gaseous Fe(CO)4(PF3)⁻ (doublet, anion of: tetracarbonyl(trifluorophosphine)iron) was studied in ωB97X-D3(BJ) (remark: the ion is at best metastable), where its charge on the Fe atom from Hirshfeld population analysis (HPA) equals -0.19 e, its least positive Hirshfeld partial charge among the CO ligands equals -0.24 e, its maximum Hirshfeld partial charge among the CO ligands equals -0.13 e, its Hirshfeld charge on the PF3 ligand equals -0.13 e, its Hirshfeld spin population on the Fe atom equals 0.47 and its minimum Hirshfeld spin population on a single CO ligand equals 0.00.